Calculated properties

Task: estimate the r²SCAN ΔSCF result for an O atom (neighbours Ga at 1.81 Å (which has 4 O), Zn at 1.90 Å (4 O), Zn at 1.92 Å (4 O)) in amorphous InGaZnO4 of low density (4.75 g/cm³) (defect-free, quenched sample 5) (remark: not checked against measurements; a learned potential made the glass).
Answer: O 1s core-level shift (CLS) from the mean O binding energy in the pristine film 0.25 eV

Q: What does r²SCAN ΔSCF give for a Zr substitutional on Si complexed with a Si monovacancy (Zr_Si–V_Si) in α-quartz SiO₂ (space group P3₂21) (charge 0, atom: O with 2 O at 1.44 to 1.48 Å and 1 Zr at 2.47 Å, part of the defect) (remark: such values missed their lab check; less sure, as charge may have moved towards the hole)?
A: The O 1s core-level shift relative to the perfect crystal is 3.81 eV and the ΔEB(O 1s) due to final-state effects (vs. the pristine host) is -1.23 eV.